DFT results

Within r2SCAN + spin-orbit coupling, monoclinic Cs$_2$RbKV$_2$O$_7$ [C2/m] is found to have a valence spin splitting of 0.00 meV, a valence spin splitting coefficient α of 0.00 eV Å, a conduction spin splitting of 0.00 meV and a conduction spin splitting coefficient α of 0.00 eV Å.
Within r2SCAN, SrPtGa4 [Cmcm] is found to have a unscreened plasma energy of free electrons of 4.84 eV, a least unscreened plasma energy over polarisations of 3.93 eV, a lowest plasmon of 13.42 eV, a plasmonic quality −ε1/ε2 at 633 nm of 0.53, a sunlight absorbed by an opaque piece of 30 % and a daylight through a 10 nm film of 21 %.
Within r2SCAN+rVV10, tetragonal Sr$_2$ZnO$_2$Br$_2$ [I4/mmm] is found to have a quadrupole coupling size (Zn) of 42.8 MHz, a highest NQR line (Zn) of 12.8 MHz, a field gradient Vzz (O) of 5.95 ×10²¹ V/m², a field gradient's asymmetry (O) of 0.47, a quadrupole coupling size (O) of 3.68 MHz and a highest NQR line (O) of 1.06 MHz.
orthorhombic Y$_4$O$_4$S$_3$ [Amm2] was studied in r2SCAN, where its elastic constant (C44) equals 49.2 GPa, its elastic constant (C55) equals 22.3 GPa and its elastic constant (C66) equals 66.8 GPa.
monoclinic MnMo$_6$Te$_6$ [C2/m] was studied in r2SCAN+rVV10, where its mean Bader basin volume (Mn) equals 14.1 Å³, its mean Bader basin volume (Mo) equals 15.2 Å³ and its mean Bader basin volume (Te) equals 36.4 Å³.
tetragonal La$_2$AgAl [P4/mmm] was studied in r2SCAN, where its absorption of a small sphere in water (400 to 700 nm) equals 19 μm²/μm³ and its absorption of a small sphere in water (700 to 1350 nm) equals 4.1 μm²/μm³.
monoclinic Y$_6$P$_2$Se$_3$S [C2/m] was studied in r2SCAN, where its shear modulus equals 55.1 GPa, its Young's modulus equals 136 GPa, its Poisson ratio equals 0.24, its density equals 5.16 g/cm³, its hydrostatic bulk modulus equals 86.0 GPa and its universal anisotropy index equals 0.82.
orthorhombic V$_6$MoFe$_5$ [Immm] was studied in r2SCAN, where its bulk modulus equals 120 GPa.
Within r2SCAN, cubic Mg$_7$Zr [Fm$\bar{3}$m] (remark: metallic, and in good metals electrons carry most of the heat) is found to have a bulk over shear modulus of 2.43, a longitudinal sound speed of 5.47 km/s, a transverse sound speed of 2.82 km/s, a mean sound speed of 3.16 km/s, a Debye temperature of 333 K and a minimum lattice thermal conductivity of 0.77 W/(m K).
Within r2SCAN, monoclinic Ag$_3$In$_2$Sn$_2$ [C2/m] is found to have a resistivity times mean free path along worst axis of 17.7 ×10⁻¹⁶ Ω m².
Within r2SCAN, RhPdZnSn [I-4m2] is found to have a shear modulus of 38.1 GPa, a Young's modulus of 106 GPa, a Poisson ratio of 0.39, a density of 10.6 g/cm³, a hydrostatic bulk modulus of 166 GPa and a universal anisotropy index of 2.7.
Within r2SCAN, hexagonal ErCuSn [P6$_3$/mmc] is found to have a width of hyperbolic range of 0.20 eV and a mean interband ε2 from 800 to 2500 nm of 30.